Cu on Pd's site in free-standing monolayer PdSe2 (pentagonal)
functional: rev-vdW-DF2
stable defect charge q (E$_{F}$ = midgap): 0.00 e

bilayer of WSSe (Se-W-S from the bottom) on MoSSe (S-Mo-Se from the bottom) in AbA BcB stacking, stacking listed bottom to top, anions in uppercase, layers strained to a common in-plane lattice constant
functional: HSE06 on r2SCAN+rVV10 geometries
remark: not checked against measurements
calculated energy band gap: 1.7 eV

bare TiN(100), C atom (in CO; bonded to O, and to Ti of the surface) of the adsorbed product of the step Ru(dmbd)(CO)3 → Ru(dmbd)(CO)2* + CO* (dmbd = 2,3-dimethylbutadiene), coverage 0.86 per nm²
functional: r2SCAN+rVV10
remark: the product may have lower forms
r(C-O): 1.14 Å
interatomic distance of the C-Ti bond (adsorbate to substrate): 2.18 Å
perpendicular height above the outermost heavy atom of the adsorbate-free substrate: 2.1 Å

amorphous In-Ga oxide (In:Ga = 2:1), Ga atom (bonded to 5 O; 3.61 Å from the defect) at interstitial H (charge +1; as a hydroxyl; nearest metals Ga at 2.4 Å, In at 2.4 Å, Ga at 2.6 Å, Ga at 2.6 Å and In at 2.8 Å)
functional: LAK on r2SCAN geometries
remark: such values missed their lab check; a learned potential made the glass; includes a lasting rearrangement of the glass; the sign means little, as η is near 1
C_Q (e²qQ/h) of ⁷¹Ga: -13.2 MHz